Calculated properties

- Sc5RhIn4 in P4/mmm: DFT-r2SCAN (remark: metallic, and in good metals electrons carry most of the heat) bulk-to-shear modulus ratio 1.93, longitudinal sound velocity 4.69 km s⁻¹, S-wave velocity VS 2.59 km s⁻¹, average sound velocity 2.89 km s⁻¹, Debye temperature 311 K, amorphous limit of the lattice thermal conductivity 0.72 W/mK
- Te₂O₃F₂ in P1̄: r2SCAN+rVV10 bulk-to-shear modulus ratio 1.38, longitudinal sound velocity 3.43 km s⁻¹, S-wave velocity VS 2.08 km s⁻¹, average sound velocity 2.30 km s⁻¹, Debye temperature 283 K, amorphous limit of the lattice thermal conductivity 0.72 W/mK